Computed values

When Ir-193 Mossbauer data on Fe4CoIr [C2/m] is calculated with DFT-r2SCAN, the Ir quadrupole splitting is -0.27 mm/s, the Vzz at the Ir nucleus is -1.63 ×10²¹ V/m² and the EFG asymmetry (Ir) is 0.73.